Calculated properties

Pt1 Rh2 Ru1 in I-4m2 was studied in hybrid DFT (HSE06), where its density of states within about 0.2 eV of the Fermi level equals 0.906 states/eV per atom and its mean Fermi velocity equals 5.713 10⁵ m/s.
Within DFT (r2SCAN), C1 Si5 in P3m1 (under an applied pressure of 6 GPa) is found to have a lowest optical phonon at the zone centre (negative if imaginary) of 101.4 cm⁻¹.
Al1 Co1 Ir1 Ti1 in Pmmm was studied in DFT (PBEsol), where its Poisson's ratio (Hill average) equals 0.316, its longitudinal speed of sound in a polycrystal equals 5.708 km/s, its transverse speed of sound in a polycrystal equals 2.963 km/s and its elastic Debye temperature equals 418.0 K.
Within hybrid DFT (HSE06), Bi1 Fe1 La3 in R3m (-1% (0001) biaxial strain) is found to have a volume of 28.8 Å³ per atom.
Within PET-OMat-S (machine-learned potential), Be1 Pb2 Te5 Zn2 in R3m is found to have an energy of formation of -0.31 eV per atom.
Within DFT (PBEsol), PbTa2O6 in P4/mmm (+2.25% uniaxial strain along [001]) (remark: doubtful: two programs disagree under PBEsol) is found to have a lowest optical phonon at the zone centre (negative if imaginary) of -69.35 cm⁻¹.
Al2 O5 Zr1 in Cmcm (-0.5% (001) biaxial strain) was studied in OFR2, where its calculated smallest direct gap equals 5.018 eV.
Cd3 Mg1 Ti8 in C2/m was studied in DFT (r2SCAN), where its transverse speed of sound in a polycrystal equals 2.621 km/s and its elastic Debye temperature equals 331.8 K.
Al1 Mn1 Si1 in P4_2/mmc was studied in AM05, where its volume equals 14.1 Å³ per atom.
Al1 Ge1 Te2 in R-3m (in the InGeTe2 lattice) was studied in DFT (r2SCAN) (remark: without LO-TO splitting), where its top optical phonon equals 204 cm⁻¹.
Within MACE-MPA-0 (machine-learned potential), Pt2 Ta1 in Cmcm (under uniaxial strain of +1.5% in the [100] direction) is found to have a lowest optical phonon at the zone centre (negative if imaginary) of 48.44 cm⁻¹.
O7 Sn2 Ta2 in C2/m was studied in DFT (PBEsol), where its highest zone-centre vibration of the computed cell equals 815.6 cm⁻¹.
Bi2 Cd1 N8 P2 Zn3 in P1 was studied in SG4, where its mean electron mass equals 0.52 electron masses.
Within DFT (LDA), PbSnO3 in R-3 is found to have a mean electronic relative permittivity of 4.454, a long-wavelength refractive index (mean over directions) of 2.111 and a birefringence (extraordinary less ordinary index) of -0.095.
Hf1 S1 Se3 Ti1 in P3m1 was studied in rVV10, where its bulk modulus equals 37 GPa.
Ge2 Ni1 Pt1 Ti2 in P-4m2 was studied in PET-OMAD-S (machine-learned potential), where its volume equals 16.0 Å³ per atom.
Within HSEsol, Pt4 Ti3 in I4/mmm (under uniaxial strain of +1.6% in the [100] direction) is found to have a volume of 15.5 Å³ per atom.
In1 Na5 O4 in P2/m was studied in DFT (LDA), where its mean electron mass equals 0.26 electron masses.
Cd5 Hg3 S8 in R3m was studied in DFT (r2SCAN), where its volume equals 25.6 Å³ per atom.
Cd1 Pb2 S1 Se2 in P-3m1 was studied in DFT (r2SCAN) (remark: doubtful), where its mean electron mass equals 0.25 electron masses.
Within hybrid DFT (HSE06), Al3 As1 Bi3 In1 in R3m (in the InAl3AsSb3 lattice) is found to have a density of states within about 0.2 eV of the Fermi level of 0.031 states/eV per atom.
WCo in Pmma (+0.75% biaxial strain in the (001) plane) was studied in PET-MAD-S 1.6 (machine-learned potential), where its lowest optical phonon at the zone centre (negative if imaginary) equals 44.25 cm⁻¹.
Within hybrid DFT (HSE06), NiAs-type titanium arsenide (under an applied pressure of 8 GPa) is found to have a calculated band gap of 0.00 eV.
chalcopyrite CuGaTe2 in I-42d was studied in r2SCAN+SOC, where its calculated smallest direct gap equals 0.537 eV. Experiment gives it a band gap of 1.23 eV (chalcopyrite).